First-principles data

Compound & Case & Method & Remark & Result \\
\hline
In–O hydrolysis (cluster: InF2(H2O)-OIn(OH)2(H2O), model for: In2O3, reagent and solvent: water) & 3 further explicit waters, in pure water, hydrolysis & PBE0-D3(BJ)/SMD//B3LYP-D4 & this method missed its lab check; includes the metal's uptake of water; the metal may hold too few waters; forms with a further bridge, which can be much lower, were left out & Gibbs energy of the reactant complex relative to the separated reactants (25 °C) -49.2 kJ/mol; Gibbs energy of the transition state relative to the separated reactants (In-O breaks, 25 °C) -5.7 kJ/mol; Gibbs energy of the product complex relative to the separated reactants (25 °C) -29.5 kJ/mol \\
hydrolytic cleavage of the silicon–oxygen bond of the SiO2 model compound Si(OH)2F-OSiH3 by H3O⁺ in aqueous acid & 1 further explicit water, etchant at 1 mol/L, associative path & ωB97M-V/C-PCM//B3LYP-D4 & this method missed its lab check; with so few waters the separated reactants lie too high, so the etchant seems too reactive & Gibbs energy of the reactant complex relative to the separated reactants (25 °C) 23.8 kJ/mol; Gibbs energy of the intermediate relative to the separated reactants (adduct, 25 °C) 68.7 kJ/mol; Gibbs energy of the product complex relative to the separated reactants (25 °C) 49.8 kJ/mol \\
aqueous cleavage of the Sb-O bond of Sb(OH)2-OSb(OH)2 (a cluster model of the native oxide of a III-V compound of Sb) by H3PO4 & 3 further explicit waters, etchant at 1 mol/L, associative path & ωB97M-V/C-PCM//B3LYP-D4 & this method missed its lab check & Gibbs energy of the reactant complex relative to the separated reactants (25 °C) 31.0 kJ/mol; Gibbs energy of the first transition state relative to the separated reactants (Sb-O forms and H transfer, 25 °C) 40.4 kJ/mol; Gibbs energy of the intermediate relative to the separated reactants (adduct, 25 °C) 6.1 kJ/mol; Gibbs energy of the product complex relative to the separated reactants (25 °C) 25.7 kJ/mol \\
Si–O bond cleavage in Si(OSiH3)2(OH)-OSiH3 (SiO2 cluster model) by acetic acid in aqueous solution & 3 further explicit waters, etchant at 1 mol/L, associative path & PBE0-D3(BJ)/SMD//B3LYP-D4 & this method missed its lab check & Gibbs energy of the reactant complex relative to the separated reactants (25 °C) 13.5 kJ/mol; Gibbs energy of the first intermediate relative to the separated reactants (adduct, 25 °C) 75.9 kJ/mol; Gibbs energy of the second intermediate relative to the separated reactants (adduct, 25 °C) 73.7 kJ/mol; Gibbs energy of the third transition state relative to the separated reactants (Si-O breaks, 25 °C) 81.4 kJ/mol; Gibbs energy of the product complex relative to the separated reactants (25 °C) 53.9 kJ/mol \\